Calculated properties

RPBE//rev-vdW-DF2 gives the reaction Hf(CpH)Cl* → HfCl* + CpH* on Hf/N-terminated HfN(100) (remark: DFT didn't follow the whole path) a barrier height from the adsorbed reactant to the transition state of 1.88 eV.

r2SCAN+rVV10 gives the monoclinic P21/c phase of ZrO2 with 6.25% of its cations replaced by Al, one adjacent cation plane after another along the c axis of the polar phase, and 1.56% of its O atoms removed for charge neutrality (Zr30Al2O63 supercell, cell shape and volume relaxed to zero stress) (remark: not checked against measurements) a K_VRH of 173 GPa and an arithmetic mean of the Voigt and Reuss shear moduli of 79 GPa.

r2SCAN on r2SCAN+rVV10 geometries predicts that a Cl atom (in ClMoO2; bonded to Mo) of reacted MoO2Cl2 (split into ClMoO2 (on Si) and Cl (on Si)) on bare Si(111), with adatoms and rest atoms (2×2) (coverage = 0.65/nm2) (remark: the real surface's full reconstruction is left out; other products may be lower) has an atoms-in-molecules (AIM) charge on Cl in the ground state of -0.52 e, a net Bader charge of the core-ionized chlorine atom, core-hole charge included of 0.06 e and a Bader electron gain ΔN of the adsorbate in response to core ionization (overestimates the transferred charge) of 0.47.

rev-vdW-DF2 predicts that CO2 on η2-CuAl(001), Al/Cu termination, axes chosen so that b < c < a (remark: this method missed its lab check on binding energies) has a ΔG of adsorption at 200 °C and a pressure of 10 Pa, harmonic adsorbate model of -0.36 eV, a ΔG of adsorption at 300 °C and a pressure of 10 Pa, harmonic adsorbate model of -0.10 eV and a ΔG of adsorption at 400 °C and a pressure of 10 Pa, harmonic adsorbate model of 0.15 eV.

DFT-HSE06 gives carbon substituting for oxygen (C_O) in hexagonal La2O3 [P-3m1, No. 164] (M_tot = 0 μ_B at q = +6, M_tot = 1 μ_B at q = +5, metastable state at q = +6) (remark: one charge is never the lowest (negative U); an unsure charge correction; such values missed their lab check) a reorganisation energy λ for q = +6, starting at the q = +5 equilibrium geometry of 2.22 eV, a mean number of phonons emitted (Huang–Rhys factor) on relaxing in charge state +6 from the charge +5 geometry of 54, an effective phonon energy at charge +6, +6/+5 configuration coordinate of 39 meV, a reorganisation energy λ for q = +5, starting at the q = +6 equilibrium geometry of 1.52 eV, a mean number of phonons emitted (Huang–Rhys factor) on relaxing in charge state +5 from the charge +6 geometry of 35 and an effective phonon energy at charge +5, +6/+5 configuration coordinate of 40 meV.

r2SCAN on HSE06 geometries predicts that a pair made of a silicon antisite on the carbon site and a carbon antisite on the silicon site (Si_C–C_Si) in 4H-SiC (4H polytype, charge +1, spin 1/2, on the hexagonal site of C and the quasi-cubic site of Si, about Cs symmetry, nucleus: C with 4 Si at 1.87 to 1.91 Å, 3.11 Å from the atom with the most spin, mean of 2 alike) has a site spin magnetisation (Voronoi-cell integration) of 0.111 electrons.

r2SCAN molecular dynamics predicts that a knocked-on tungsten atom in WS2 (2H stacking, 6 S nearest neighbours, 0 K, 150-atom cell with r2SCAN+rVV10 lattice parameters, initial velocity roughly 3° from [10-10], at 65° to a bond, line of flight passing 1.4 Å from the W atom 2.8 Å ahead) has a peak kinetic energy of the most energetic secondary recoil for a primary recoil of 88.7 eV of 19.0 eV and a peak kinetic energy of the most energetic secondary recoil for a primary recoil of 106 eV of 31.2 eV.

DLPNO-CCSD(T)/CBS//B3LYP-D4 plus ωB97M-V/SMD solvation gives the aqueous cleavage of the Ge-Si bond of GeH3-SiH3 (a cluster model of SiGe) by F⁻ with NH4⁺ (3 further explicit waters, etchant at 1 mol/L, its parts already together, direct path with no adduct) (remark: this method missed its lab check; rough, as its top isn't a saddle; ωB97M-V's barriers for Ge and SiGe are far above those from measured etch rates) a Gibbs free energy barrier at 25 °C (largest rise from the reactants or any preceding minimum) of 177.2 kJ/mol and a log10 of the per-bond transition state theory rate in s⁻¹ at 25 °C with 1 M preformed etchant complex of -18.3.

DFT-r2SCAN predicts that osmium at an interstitial site (Os_i) in AlTiN2 [I4_1/amd, No. 141] (ordered alloy) has a partial charge on osmium from Bader analysis of -0.79 e, an Os site moment, m(Os) of 0.01 μB, a relaxation volume ΔV_rel of 28.4 Å3, a nearest Os–N separation of 1.93 Å, a nearest Os–Al separation of 2.16 Å and a nearest Os–Ti separation of 2.34 Å.

PBE0-D3(BJ)/SMD//B3LYP-D4 predicts that hydrolytic Si–C scission aided by NH3(aq) in the Si(OH)F2-CH3 cluster representing a low-k SiCOH dielectric (3 additional explicit water molecules, 1 M etchant, associative mechanism) (remark: this method missed its lab check) has a Gibbs free energy barrier at 25 °C (largest rise from the reactants or any preceding minimum) of 143.6 kJ/mol and a log10(k_Eyring/s⁻¹) per bond at 25 °C with 1 mol/L etchant of -12.4.

r2SCAN+rVV10 gives a loss peak (mostly the S-H stretch of weakly hydrogen-bonded SH2 bonded to Zn) in the infrared difference spectrum (after less before, reacting groups only, field normal to the surface, 20 cm-1 line width) of the step S-H* + HfCl4 → S-HfCl3* + HCl on ZnS(110) (B3 structure) with a partially dissociated H2S layer (1:1 with surface Zn, one-third present as SH + H) (slab model with a cell area of 1.2 nm²) (remark: not checked against measurements; the product may have lower forms) an IR intensity loss per cell (equivalent single line of the same peak height) of 21 km/mol.

optB88-vdW//rev-vdW-DF2 gives NH2 adsorbed on Ru(10-15) precovered with 1.8 (EtCp) per nm² (1.69 nm² cell) (remark: the same calculation in rev-vdW-DF2 missed its lab check on clean surfaces; the clean surface's cell may differ in width) a ΔE_ads relative to the clean surface (positive = weaker adsorption) of 0.17 eV.

ωB97M-V//r2SCAN+rVV10 predicts that the ligand transfer F* + TiCl4 → Cl* + TiFCl3, which hands Cl to the added Zr atom (originally bonded to 6 F; already with 1 Cl in place of as many F) on β-ZrF4(100) bearing one additional ZrF4 unit (in-plane supercell area: 1.54 nm2) (remark: not checked against measurements) has an E_ads of the reactant prior to reaction (more negative = stronger binding) of -1.14 eV, an energy of the separated products relative to the separated reactants of 0.06 eV, a reaction energy from the separated reactants to the adsorbed products, before desorption of -0.91 eV and a desorption energy of the volatile product of 0.97 eV.

TASK on r2SCAN geometries predicts that AlSb (F-43m) with O on 1.56% of the Sb sites (2.7×10²⁰ cm⁻³) (periodic array of neutral dopants, at the undoped r2SCAN+rVV10 lattice, site symmetry 3m, no spin-orbit coupling) (remark: not checked against measurements) has a calculated average minority-spin in-gap impurity band energy relative to the VBM of 1.63 eV, a calculated minority-spin in-gap impurity band minimum (energy above the VBM) of 1.28 eV, a calculated E_top − E_VBM of the minority-spin in-gap impurity band of 1.79 eV, a degree of filling of the minority-spin dopant band in the forbidden gap of 0.0 %, a percentage oxygen character of the dopant-induced in-gap band in the minority spin channel of 8 % and a total projected weight on O's neighbors of the in-gap impurity states in the minority spin channel of 24 %.

r2SCAN+rVV10 predicts that the band of the scissor of NH2 bonded to Hf and Si (one mode per cell) at the reacting site before the step N-Hf(NH2)(NEtMe)2* + NH3 → N-Hf(NH2)2(NEtMe)* + HNEtMe (earlier: Hf(NEtMe)4 binds at N-H and loses NEtMe as HNEtMe, then NH3 replaces the grafted group's NEtMe with NH2, releasing HNEtMe) on β-phase Si3N4 (0001) surface with areal densities of 6.0 NH2/nm² and 6.0 NH/nm² (slab model with a cell area of 1.5 nm²) (remark: such values missed their lab check in r2SCAN+rVV10) has a wave number (harmonic) of 1577 1/cm and a harmonic frequency with H replaced by D of 1170 1/cm.

DFT-r2SCAN gives crystalline InGaZnO4 (R3m) at a substitutional La doping level of 1.4×10²¹/cm³ (Ga-site fraction 11.1%) (gallium and zinc occupying different crystal layers, neutral dopant superlattice, r2SCAN cell parameters of the undoped host, SOC excluded) (remark: not checked against measurements) an impurity scattering potential for electrons (rms matrix element times cell volume) at q = 0.73 Å⁻¹ and 1.51 eV from the conduction band edge of 55 eV Å³.

DFT-r2SCAN predicts that a freestanding 0.71 nm thick membrane with (0001) surface orientation, made of WC [P-6m2, No. 187] (thickness 5 atomic layers, two W-terminated surfaces, plus an ordered top-side H adlayer, areal density 6.8 at./nm²) has a DOS at EF per conductor atom of 0.414 states/(eV atom).

HSE06 on r2SCAN geometries predicts that an O atom (bonded to 2 In and 1 Ga at 1.85 to 2.24 Å) in a-In–Ga–Zn–O with cation ratio In:Ga:Zn = 3:2:1 (pristine, quenched model 4) (remark: such values missed their lab check; a learned potential made the glass) has a C_Q(¹⁷O) of 5.30 MHz.

rev-vdW-DF2 with spin-orbit coupling predicts that a bilayer of H-MoSTe (S-Mo-Te from the bottom) in AbA CaC stacking (sites lettered from the bottom, anions in capitals) (remark: not checked against measurements; rough, as the gap is nearly or fully closed) has an E_VBM relative to the top-surface vacuum level, at k = Γ + 0.03(K − Γ) of -3.531 eV, a wavefunction weight on layer 1 from the bottom at the valence band edge Ev of 97 %, a wavefunction weight on layer 2 from the bottom at the valence band edge Ev of 3 %, a conduction band edge Ec at 0.56 of the Γ–K distance from the zone center, relative to the vacuum level on the upper side of -3.530 eV, a contribution of layer 1 from the bottom to the conduction band minimum of 4 % and a contribution of layer 2 from the bottom to the conduction band minimum of 96 %.

ωB97X-D3(BJ) gives gaseous W(SiBrF2)Br4 a μ_tot of 1.15 D.

transition-state theory on r2SCAN+rVV10 gives the reaction Si-CH3 + HBr → Si-Br + CH4 of one molecule with one Si-CH3 bond in hydrogenated amorphous silicon carbide (SiC:H) with 42% H (modelled as Si40C44H60) (at one 1.87 Å bond picked for a low transition state, with the attacked Si bonded to 1 H and 3 C, and the leaving C to 3 H and 1 Si at angles of 107°, 112° and 114° to the bond) (remark: not checked against measurements; the glass is a bond-switching model; a higher saddle may lie on the way; no tunnelling or back reaction) a log10 of the pre-exponential factor in s⁻¹ at 25 °C, including the zero-point contribution of 13.2, a log10(k/s⁻¹) at 400 °C, with the molecule already next to the bond of 7.9, a log10 of the reaction rate per bond in s⁻¹ at 400 °C, in equilibrium with the gas at 1 bar of -0.2, a log10 of the pre-exponential factor in s⁻¹ at 400 °C, including the zero-point contribution of 13.1, a log10(k/s⁻¹) at 900 °C, with the molecule already next to the bond of 10.0 and a log10 of the reaction rate per bond in s⁻¹ at 900 °C, in equilibrium with the gas at 1 bar of 2.6.

r2SCAN+rVV10 predicts that one He atom in amorphous MgAl2O4 (at one cell's bottleneck, in a ring of 3 Al, 1 Mg and 4 O atoms, centred 1.79 Å from the nearest atom of the undisturbed glass, closest contact He to Al 1.87 Å) (remark: a learned potential made the glass) has a length of the jump through the saddle point of 5.4 Å, a max. net displacement of a matrix atom in the diffusion jump of 0.2 Å, an Em of that single hop from its higher-energy site (coarser settings) of 0.71 eV and an ETS − E(deeper site) for that single hop at coarser settings of 1.68 eV.

RPBE ΔSCF on r2SCAN+rVV10 geometries gives a surface Ir atom (bonded to 9 Ir, and to N of the adsorbate; 0.1 Å above the adsorbate-free surface's top heavy atom; one of 3 alike) beside intact adsorbed W(NtBu)2(NMe2)2 on pristine Ir(111) (coverage = 0.63/nm2) (remark: its lab check passed, but had no case like this) an EB(Ir 4f7/2) (EF = 0, calibrated to one experimental line) of 60.67 eV and an Ir 4f7/2 BE shift from the substrate signal of -0.13 eV.

rev-vdW-DF2 gives the surface reaction CH3CH2I(ads) → C2H5(ads) + I(ads) on Cp-covered Rh(111) (1.9 Cp nm⁻²) (periodic surface cell of 1.57 square nanometres) (remark: not checked against measurements) a reaction energy relative to isolated adsorbed species, without coadsorbate interactions of -1.32 eV.

transition-state theory on r2SCAN+rVV10 gives the reaction O-H* + SiH2Cl2 → O-SiH2Cl* + HCl (first ligand exchange) on OH-covered a-InGaZnO4 with 6.9 OH sites per nm² (computational cell spanning 1.16 nm^2) (remark: this method missed its lab check on barriers; a higher saddle may lie on the way; one patch of a glass that a learned potential made) a base-10 log of the elementary-step rate constant, in s⁻¹, from the adsorbed initial state at 400 °C of 8.0.

ωB97M-V/SMD//B3LYP-D4 gives the aqueous cleavage of the Si-N bond of Si(OSiH3)2(NH2)-NHSiH3 (a cluster model of silicon oxynitride) by H2F3⁻ (3 further explicit waters, etchant at 1 mol/L, associative path) (remark: this method missed its lab check; probably overstates the barrier, as another protonated group would leave first; ωB97M-V's Si-N barriers are far below those from measured etch rates) a Gibbs free energy barrier at 25 °C (largest rise from the reactants or any preceding minimum) of 49.6 kJ/mol and a log10(k_Eyring/s⁻¹) per bond at 25 °C with 1 mol/L etchant of 4.1.

rev-vdW-DF2 predicts that the reaction SiIOCH(CH2N(CH3)2)(CH3)* → dmap* + SiI* on Ni/Si-terminated NiSi(010) (axes b < a < c) (dmap: 1-dimethylamino-2-propoxide) (remark: the saddle has no imaginary mode on a rigid slab) has a dTS(O-Si), breaking bond of 2.03 Å, a q_ads(TS), net Bader charge of -0.52 e and a ZPE correction to Ea,fwd of -0.01 eV.

RPBE ΔSCF on r2SCAN+rVV10 geometries predicts that a C atom (in CO; bonded to O, and to 3 W of the surface) of reacted Mo(CO)6 (split into C5MoO5 (on O) and CO (on W)) on 0.5 ML O(3-fold hollow)/W(110)-(2×1) (coverage = 0.88/nm2) (remark: not checked against measurements; other products may be lower) has a C 1s core-level shift (work function of the adsorbate-free surface added) with respect to C bound to O and Mo in gaseous molybdenum hexacarbonyl of -3.13 eV.

HSE06 on r2SCAN geometries predicts that an O atom (bonded to 1 Ga and 3 Zn at 1.85 to 2.14 Å) in Ga-Zn-O in the amorphous phase (Ga:Zn at. ratio 1:5) (pristine, quenched model 6) (remark: such values missed their lab check; a learned potential made the glass) has a C_Q(¹⁷O) of -3.54 MHz.

HSE06 ΔSCF on r2SCAN geometries predicts that a Ga atom (neighbours O at 1.83, 1.84 and 1.85 Å; H at 1.63 Å; nearest metal Ga at 3.07 Å; 1.63 Å from the defect) at an O vacancy holding one H (charge +1; as H on metal; the missing O was bonded to 1 In, 1 Ga and 2 Zn; nearest metals Ga at 1.8 Å, Zn at 2.2 Å, In at 2.5 Å, Zn at 2.9 Å and Ga at 3.2 Å) in a-In–Ga–Zn–O with cation ratio In:Ga:Zn = 1:1:2 (remark: not checked against measurements; a learned potential made the glass; without the cell's charged background, about 0.2 eV higher per unit of positive charge) has a Ga 2p binding energy relative to the average for gallium in the defect-free film of 0.22 eV.

r2SCAN ΔSCF gives selenium substituting for sulfur (Se_S) in 2H-MoS2 (2H polytype, at the measured lattice, charge 0, atom: S with 3 Mo at 2.40 Å, 3.4 Å from the defect) (remark: such values missed their lab check, which had only other elements) a S 2p core-electron binding energy shift (ΔCEBE) relative to the pristine lattice of 0.02 eV, an initial-state term of ΔEB(S 2p) (defective minus perfect crystal) of 0.02 eV and a final-state contribution to the S 2p core-level shift relative to the perfect crystal of 0.00 eV.

DD-RSH-CAM predicts that sodium substituting for silicon (Na_Si) in ordered Ge0.25Si0.75 [P-4m2, No. 115] (at the 2g position of the ordered alloy, a site surrounded by 2 Si and 2 Ge atoms at 2.38 Å on average) (remark: this method missed its lab check) has a (0/-) defect level below the bottom of the conduction band of 0.15 eV.